Computed values

We ran perturbation theory (r2SCAN) on Tl2CaTe2 [R-3m] (temperature: 600, bands: hse06, carriers: holes, doping: 19) and found that its electronic contribution to the dielectric constant as entered in AMSET is 9.2.

We ran perturbation theory (r2SCAN) on Sc3Au3Sb4 [I-43d] (temperature: 300, bands: hse06, carriers: holes, doping: 19) and found that its electronic contribution to the dielectric constant as entered in AMSET is 28.0.

We ran perturbation theory (r2SCAN) on minium (Pb3O4) and found that its electronic contribution to the dielectric constant as entered in AMSET is 5.3.

When WRe2Te4 [P-1] (temperature: 600, bands: hse06, carriers: electrons, doping: 19) is calculated with perturbation theory (r2SCAN), the electronic contribution to the dielectric constant as entered in AMSET is 15.3.

We ran perturbation theory (r2SCAN) on ordered Mg0.5Cd0.5Sb2 [F222] (temperature: 600, bands: hse06, carriers: holes, doping: 19) and found that its electronic contribution to the dielectric constant as entered in AMSET is 15.3.

We ran perturbation theory (r2SCAN) on SnS2 [Fd-3m] and found that its electronic contribution to the dielectric constant as entered in AMSET is 6.4.

When NaSn3P3 [Pmc21] (temperature: 300, bands: hse06, carriers: holes, doping: 19) is calculated with perturbation theory (r2SCAN), the electronic contribution to the dielectric constant as entered in AMSET is 9.2.

When MgZn2Sb3 [P2_1/c] (temperature: 600, bands: hse06, carriers: holes, doping: 19) is calculated with perturbation theory (r2SCAN), the electronic contribution to the dielectric constant as entered in AMSET is 18.7.

When MgTe9 [C2] (temperature: 600, bands: hse06, carriers: holes, doping: 19) is calculated with perturbation theory (r2SCAN), the electronic contribution to the dielectric constant as entered in AMSET is 22.9.

When NaIn5Te8 [I-4m2] (temperature: 600, bands: hse06, carriers: holes, doping: 19) is calculated with perturbation theory (r2SCAN), the electronic contribution to the dielectric constant as entered in AMSET is 8.2.

We ran perturbation theory (r2SCAN) on Zn2InSbO6 [R3] (temperature: 300, bands: hse06, carriers: electrons, doping: 19) and found that its electronic contribution to the dielectric constant as entered in AMSET is 4.3.

When Zn2AuInSn2Te8 [P-4] (temperature: 600, bands: hse06, carriers: electrons, doping: 19) is calculated with perturbation theory (r2SCAN), the electronic contribution to the dielectric constant as entered in AMSET is 10.8.